DFT results

Within LDA on r2SCAN+rVV10 geometries, a vacuum-separated HfO$_{2}$ (010) slab containing 6 cation planes and constructed from the antipolar orthorhombic structure (space group Pbca) (indexed on a 10.0 × 5.2 × 5.0 Å cell, with 2 HF taken up on each face per 50 Å² cell) (remark: not checked against measurements; the bare film is only metastable) is found to have a ΔE$_{ads}$ per HF vs. the bare slab (exothermic if negative) of -2.951 eV.
Within HSE06 hybrid DFT, Ga vacancy near the pseudomorphic Al$_{0.5}$Ga$_{0.5}$N/GaN(0001) interface (4.2 Å into the GaN from interface 2, the N face, (000-1), of GaN against Al0.5Ga0.5N, at a site bonded to 4 N) (remark: one site in one model; the defect moves or rebonds away from this site) is found to have a net spin moment of the cell at charge +2 of 1 μ_B, a shortest N-N distance across the vacancy in charge state +2 of 1.43 angstrom and a peak single-atom spin from Hirshfeld population analysis, on N, in the +2 charge state of 0.42 μ_B.
Within DD-PBE0 on HSE06 geometries, substitutional chromium on the boron site in zinc-blende BN (charge -1, spin 2, about Cs symmetry, nucleus: B with 4 N at 1.51 to 1.59 Å, 2.58 Å from the atom with the most spin, mean of 4 alike) is found to have an a$_{iso}$(¹¹B) of 3.09 MHz, a ¹¹B anisotropic hyperfine constant b (A∥ = a + 2b) of 1.25 MHz, a ¹¹B nuclear quadrupole coupling eQV_zz/h of -0.56 MHz and a spin density integrated over the atom's Voronoi cell of 0.020 electrons.
an added boron atom in amorphous W$_{2}$N (in one cell, at the highest saddle of the easiest endless path, with nearby atoms W 1.99, W 2.09, W 2.16, W 2.21 Å away, without zero-point energy) was studied in RPBE on rescaled r2SCAN geometries (remark: not checked against measurements; for H in metallic glasses such barriers are mostly above the measured ones; a learned potential made the glass), where its E$_{perm}$ per atom vs. α-rhombohedral B equals 1.86 eV.